Calculated properties

r2SCAN+rVV10 with PBEsol's Born charges and ε∞ gives a rock-salt MgO supercell with 1 of its 16 Mg atoms replaced by Be ((111) film at +2% biaxial strain, space group Cm, pseudocubic axes a ≤ b ≤ c, single domain at 0 K and fixed strain) (remark: this method missed its lab check; r2SCAN+rVV10 misses the rise in permittivity seen in real (Be,Mg)O films) a mean static relative permittivity of 10.5, a static εr perpendicular to the film surface of 10.3, an εs along a of 10.3, a static dielectric constant along b of 10.5 and a total (ionic + electronic) dielectric constant in the c direction of 10.5.
GGA-PBEsol gives rutile TiO2 with 2 Dy for Ti and 1 O vacancy in 16 formula units (lowest arrangement found, stress-free, space group P1, the ideal rutile cell's axes a ≤ b, single domain at 0 K and fixed strain) (remark: the same calculation in r2SCAN+rVV10 missed its lab check; the rutile cell is partly reconstructed; the rutile cell can't hold a distortion that may lower it; the cell is polar, so this may be a frozen ferroelectric's response; undoped rutile TiO2 comes out much too soft) a mean static relative permittivity of 85.2, an εs along a of 69.5, a static dielectric constant along b of 60.7 and a total (ionic + electronic) dielectric constant in the c direction of 125.
LDA gives Nb-substituted SrHfO₃ perovskite (2 Nb replacing Hf, 1 Sr vacancy, 8-f.u. cell) (lowest arrangement found, stress-free, space group P1, pseudocubic axes a ≤ b ≤ c, single domain at 0 K and fixed strain) (remark: the same calculation in r2SCAN+rVV10 missed its lab check; the cell is polar, so this may be a frozen ferroelectric's response) a mean static relative permittivity of 39.2, an εs along a of 39.8, a static dielectric constant along b of 40.5 and a total (ionic + electronic) dielectric constant in the c direction of 37.2.
r2SCAN+rVV10 with PBEsol's Born charges and ε∞ gives perovskite-phase CaTiO₃ with Zr occupying 6 of the Ti sites in 8 formula units (one quasi-random cell, stress-free, space group P21, pseudocubic axes a ≤ b ≤ c, single domain at 0 K and fixed strain) (remark: this method missed its lab check; the cell is polar, so this may be a frozen ferroelectric's response; r2SCAN+rVV10 overestimates undoped CaTiO3's permittivity) a mean static relative permittivity of 41.1, an εs along a of 39.0, a static dielectric constant along b of 41.8 and a total (ionic + electronic) dielectric constant in the c direction of 42.4.
r²SCAN gives monoclinic P21/c Hf₀.₅Zr₀.₅O₂ with 3.12% cation-site Ca doping and 1.56% of O sites vacant for charge compensation (clamped to the polar phase's (111) plane at +2% biaxial strain, in its own lowest orientation, one quasi-random Zr16Hf15CaO63 cell) (remark: not checked against measurements) a mean strain-clamped static permittivity, electronic plus ionic of 19.9, a clamped static out-of-plane κ for a long axis about 55° and a 2-fold axis about 55° to the film normal, the normal lying in the obtuse angle of 20.9, a mean high-frequency relative permittivity of 4.78, a minimum principal static dielectric constant (clamped, constant strain) of 16.6, an ε2^S (static, ε1^S ≤ ε2^S ≤ ε3^S, principal values) of 21.3 and a highest principal static relative permittivity at constant strain of 21.8.
r2SCAN+rVV10 with PBEsol's Born charges and ε∞ predicts that perovskite SrHfO3 with 2 La for Sr and 1 Sr vacancy in 8 formula units (lowest arrangement found, stress-free, space group Pm, pseudocubic axes a ≤ b ≤ c, single domain at 0 K and fixed strain) (remark: this method missed its lab check) has a mean static relative permittivity of 26.8, an εs along a of 27.3, a static dielectric constant along b of 28.8 and a total (ionic + electronic) dielectric constant in the c direction of 24.3.
r2SCAN+rVV10 gives monoclinic P21/c ZrO₂ with 3.12% cation-site Ca doping and 1.56% of O sites vacant for charge compensation (clamped to the polar phase's (001) plane at 0% biaxial strain, in its own lowest orientation, one quasi-random Zr31CaO63 cell) (remark: not checked against measurements) a mean strain-clamped static permittivity, electronic plus ionic of 19.5, an out-of-plane static dielectric constant (constant strain, long axis parallel to the film normal, twofold axis perpendicular to it) of 16.4, a mean high-frequency relative permittivity of 4.84, a minimum principal static dielectric constant (clamped, constant strain) of 16.1, an ε2^S (static, ε1^S ≤ ε2^S ≤ ε3^S, principal values) of 21.0 and a highest principal static relative permittivity at constant strain of 21.6.
GGA-PBEsol gives tetragonal P42/nmc HfO₂ co-doped with V on 6.25% of cation sites and N on 3.12% of anion sites (stress-free, one quasi-random Hf30V2O62N2 cell) (remark: the same calculation in r2SCAN+rVV10 missed its lab check; the tetragonal cell is distorted, and is tetragonal only on average; functionals disagree widely) a mean strain-clamped static permittivity, electronic plus ionic of 46.3, a minimum principal static dielectric constant (clamped, constant strain) of 21.6, an ε2^S (static, ε1^S ≤ ε2^S ≤ ε3^S, principal values) of 55.0 and a highest principal static relative permittivity at constant strain of 62.2.
r2SCAN+rVV10 gives (La, Nb) co-doped monoclinic ZrO₂ (P21/c) with 12.5% La and 12.5% Nb on the cation sites (stress-free, one quasi-random Zr24La4Nb4O64 cell) a mean strain-clamped static permittivity, electronic plus ionic of 23.7, a minimum principal static dielectric constant (clamped, constant strain) of 18.4, an ε2^S (static, ε1^S ≤ ε2^S ≤ ε3^S, principal values) of 25.1 and a highest principal static relative permittivity at constant strain of 27.5.
LDA predicts that tetragonal P42/nmc HfO₂ co-doped with Nb on 12.5% of cation sites and N on 6.25% of anion sites (stress-free, one quasi-random Hf28Nb4O60N4 cell) (remark: the same calculation in r2SCAN+rVV10 missed its lab check; the tetragonal cell is distorted, and is tetragonal only on average) has a mean strain-clamped static permittivity, electronic plus ionic of 54.6, a minimum principal static dielectric constant (clamped, constant strain) of 19.6, an ε2^S (static, ε1^S ≤ ε2^S ≤ ε3^S, principal values) of 62.8 and a highest principal static relative permittivity at constant strain of 81.5.
r2SCAN+rVV10 with PBEsol's Born charges and ε∞ predicts that the rutile phase of TiO₂ ((101) film clamped to the lattice of SnO2, space group Pc, the ideal rutile cell's axes, single domain at 0 K and fixed strain) (remark: this method missed its lab check; the cell is polar, so this may be a frozen ferroelectric's response; undoped rutile TiO2 comes out much too soft) has a mean static relative permittivity of 94.3, a static εr perpendicular to the film surface of 182, an εs along a of 82.5, a static dielectric constant along b of 54.8 and a total (ionic + electronic) dielectric constant in the c direction of 146.
GGA-PBEsol gives polar o-HfO₂ with 12.5% of the cations replaced by Sc and 3.12% of the O sites left vacant as compensation (stress-free, one quasi-random Hf28Sc4O62 cell) a mean strain-clamped static permittivity, electronic plus ionic of 22.5, an ε11^S (static, a = long axis) of 20.3, a low-frequency dielectric constant along [010], clamped cell of 23.0 and a clamped static relative permittivity along the polar axis c of 24.2.
r2SCAN+rVV10 gives monoclinic (P21/c) Hf0.5Zr0.5O2 with Fe on 6.25% of the cation sites and compensating vacancies on 1.56% of the O sites (stress-free, one quasi-random Hf15Zr15Fe2O63 cell) a mean strain-clamped static permittivity, electronic plus ionic of 18.8, a minimum principal static dielectric constant (clamped, constant strain) of 15.9, an ε2^S (static, ε1^S ≤ ε2^S ≤ ε3^S, principal values) of 19.7 and a highest principal static relative permittivity at constant strain of 20.9.
r2SCAN+rVV10 predicts that (Si, Ti)-codoped t-ZrO₂ (P42/nmc) with dopants on 6.25% and 6.25% of cation sites, respectively (stress-free, one quasi-random Zr28Si2Ti2O64 cell) (remark: this method missed its lab check; the tetragonal cell is distorted, and is tetragonal only on average; the cell is held, and may deform if free) has a mean strain-clamped static permittivity, electronic plus ionic of 45.5, a minimum principal static dielectric constant (clamped, constant strain) of 19.3, an ε2^S (static, ε1^S ≤ ε2^S ≤ ε3^S, principal values) of 49.7 and a highest principal static relative permittivity at constant strain of 67.6.
GGA-PBEsol predicts that polar o-HfO₂ with 3.12% of the cations replaced by Ba and 1.56% of the O sites left vacant as compensation ((111) film at -3% biaxial strain, one quasi-random Hf31BaO63 cell) (remark: not checked against measurements) has a mean strain-clamped static permittivity, electronic plus ionic of 21.5, a through-thickness static dielectric constant at fixed strain of 23.7, a mean high-frequency relative permittivity of 5.15, an ε11^S (static, a = long axis) of 19.0, a low-frequency dielectric constant along [010], clamped cell of 22.0 and a clamped static relative permittivity along the polar axis c of 23.6.
LDA gives perovskite SrTiO3 with 1 La for Sr and 1 Al for Ti in 4 formula units (lowest arrangement found, (001) film at +1% biaxial strain, space group P1, pseudocubic axes a ≤ b, single domain at 0 K and fixed strain) (remark: the same calculation in r2SCAN+rVV10 missed its lab check; for one orientation of the dopants; the cell is polar, so this may be a frozen ferroelectric's response; omits the quantum motion that keeps real SrTiO3 non-polar) a mean static relative permittivity of 128, a static εr perpendicular to the film surface of 53.1, an εs along a of 160, a static dielectric constant along b of 172 and a total (ionic + electronic) dielectric constant in the c direction of 53.1.